| compound | symmetry | method | remark | result |
|---|---|---|---|---|
| Lu2PdAl6 | P-3m1 | PBEsol | - | elastic modulus C$_{33}$ 124.0 GPa; elastic modulus C$_{44}$ 31.68 GPa; Poisson's ratio (Voigt–Reuss–Hill average) 0.314; polycrystalline P-wave velocity 4.810 km s⁻¹; transverse sound velocity v$_t$ of the polycrystalline aggregate 2.507 km s⁻¹; Debye temperature (elastic) 318.4 K |
| Sn$_2$Ge$_4$Se$_2$TeS$_3$ | Cm | r²SCAN | doubtful: it relaxed to a cell whose proportions differ from the given one's by over 8% | volume per atom 25 Å^3/atom |